Computed values

compound  case  functional  remark  ground-state intrinsic atomic orbital charge q_IAO of Si [e]
SiO2-covered Si(110) (model #2)  Si atom (bonded to 3 Si at 2.30 to 2.36 Å; 0.0 Å from the defect's centre; 1.8 Å into the Si from the interface) at a Si dangling bond (backed by three Si, a centre of the Pb family) (charge -1; 1.8 Å into the Si from the interface) in a stack  HSE06  one small model of the interface  -0.28